DFT results

gallium mononitride, pair made of Ga-site Ca and Ga-site Mg, charge 0, spin 1, about C1 symmetry, nucleus: Ga with 4 N at 1.92 to 1.95 Å, 1.93 Å from the atom with the most spin; r²SCAN on HSE06 geometries; net spin within the atom's Voronoi cell -0.007 electrons
HfO2(-111) (monoclinic, hydroxylated, terminal OH 2.3/nm², bridging OH 2.3/nm²), band of the torsion of OH bonded to Hf (mixed with the bend of OH bonded to Hf; motion of the slab's own bonds; one mode per cell) at the reacting site after the step O-H* + O-Hf(OH)3* → (O)2Hf(OH)2* + H2O (earlier: HfCl4 binds at O-H and loses Cl as HCl, then H2O replaces the grafted group's Cl with OH, releasing HCl (three times)), in-plane cell area of 1.3 nm²; rev-vdW-DF2 (remark: not checked against measurements; the product may have lower forms; less sure, as it couples to atoms that were held); IR intensity per cell from the dynamic dipole normal to the surface 35 km/mol
loss of one F atom from adsorbed CFO to the Rh(100) surface, leaving CO* and F*; rev-vdW-DF2 (remark: the saddle is mainly another motion than the bond's breaking); length of the breaking C-F bond in the transition state 1.43 Å; TS imaginary mode frequency with a frozen slab (absolute value) 35 cm^-1; net Bader charge of the adsorbate at the transition state -0.37 e; ΔZPE‡ (forward) -0.01 eV
the reaction SiF3N(CH3)2* → SiF2N(CH3)2* + F* on Si/Ti-terminated C54-TiSi2(131) (axes a < b < c); r²SCAN+rVV10//rev-vdW-DF2 (remark: not checked against measurements); ΔE of reaction with adsorbates at infinite separation -1.50 eV
h-boron nitride (space group No. 194), B-site Si, at the measured lattice, charge 0, spin 1/2, about C3v symmetry, nucleus: N with 3 B at 1.45 Å, 3.8 Å from the atom with the most spin, mean of 6 alike; DD-PBE0 on HSE06 geometries; isotropic hyperfine parameter A_iso of ¹⁴N 0.73 MHz; ¹⁴N anisotropic hyperfine constant b (A∥ = a + 2b) 0.17 MHz; ¹⁴N nuclear quadrupole coupling constant -0.13 MHz; net spin within the atom's Voronoi cell 0.002 electrons
gallium monoarsenide (space group No. 216), Si_As substitutional defect in the As core of a pure-edge Lomer dislocation, Burgers vector 1/2⟨110⟩, line along ⟨110⟩, glide plane (001), core structure: 5/7 ring, one defect per 16.0 Å of line; dielectric-dependent r²SCAN hybrid on r²SCAN geometries (remark: the same calculation in r2SCAN missed its lab check in Si; includes the potential of a charged line, which depends on the cell; the crystal between the cell's cores is strongly sheared); binding energy to the dislocation in charge state -1 (positive = attractive) 0.83 eV
zinc monoselenide, Zn-site Pt, atoms exchanged with reservoirs of the pure elements; HSE06 (remark: a hybrid suits this metal reservoir poorly; not checked against measurements); formation energy with the Fermi level at midgap 2.77 eV; equilibrium charge state for a mid-gap Fermi level 0.00 e; E_form at the VBM (q = +1) 2.23 eV; E_form at the VBM (q = 0) 2.77 eV; E_form at the VBM (q = -1) 4.39 eV; E_form at the VBM (q = -2) 6.74 eV
Zn→Al substitution (Zn in place of Al) at the Σ3 (111)[1-10] symmetric tilt GB in CsCl-structure IrAl, 1 solute atom per 0.62 nm²; RPBE (remark: not checked against measurements); min E_seg vs. substitutional solute in bulk IrAl (E_seg < 0: segregation favored) 0.14 eV
elemental ruthenium (space group No. 194), iridium atoms randomly occupying ruthenium lattice sites, 6.2 defects per 100 lattice sites; PBEsol; crystal density 13.4 g/cm^3; relative volume difference from the pristine crystal with the same number of sites (uncertain by 0.5 percentage points or more) 0.3 %
gold (space group No. 225), vacancy-mediated Co diffusion, substituting for Au, as a complex with a vacant Au site; PBEsol on r²SCAN geometries (remark: the same calculation in r2SCAN missed its lab check on differences between solutes); activation energy of diffusion with equilibrium vacancies 1.55 eV; Ea for diffusion at constant cv 0.89 eV
gas-phase dissociative ionization e⁻ + Co(CO)(NO)(NMe3) → Co(NO)(NMe3)⁺ + CO + 2 e⁻; ωB97M-V//ωB97X-D3(BJ) (remark: not checked against measurements; spin-contaminated; a ground state's spin is unsure); thermochemical threshold at 0 K 7.06 eV
Al3Hf (space group No. 139), free-standing wire, 1.05 nm across and running along [100],, tI8 D0₂₂ lattice, 20 atoms per period along the axis, as Al15Hf5; r2SCAN (remark: not checked against measurements; partly reconstructed from the ideal cut); per-atom excess energy E_exc vs. bulk (0 K) 0.779 eV per atom; excess energy per unit nominal surface area at 0 K 1.93 J/m2
α-Al2O3 (space group R-3c), Ca on Al's site next to N on O's site, charge -1, spin 1/2, about C1 symmetry, nucleus: Al with 5 O at 1.87 to 1.99 Å and 1 N at 1.90 Å, 1.9 Å from the atom with the most spin; DD-PBE0 on HSE06 geometries (remark: the isotropic part lacks core polarization); ²⁷Al isotropic hyperfine coupling constant -30.4 MHz; b(²⁷Al) = (A∥ − A_iso)/2 1.16 MHz
a-SiO2 terminated by OH at an areal density of 4.1 nm⁻², band of the O-H stretch of hydrogen-bonded OH bonded to Si (the higher in wavenumber of 2 such; one mode per cell) at the reacting site after the step O-H* + Si(nPr)(OMe)3 → O-Si(OMe)3* + C3H8, in-plane cell area of 1.5 nm²; r²SCAN+rVV10 (remark: such values missed their lab check in r2SCAN+rVV10; one small patch, and a learned potential made the glass; the product may have lower forms; rough for a hydrogen-bonded group); anharmonic wavenumber estimated from a Morse potential 3263 cm^-1
gaseous Cu(dmap)(OOH), dmap: 1-dimethylamino-2-propoxide; ωB97X-D3(BJ); electric dipole moment 4.20 D
zinc blende ZnS, fully relaxed cell; r²SCAN+rVV10 (remark: not checked against measurements); ΔE relative to wurtzite -5.8 meV per formula unit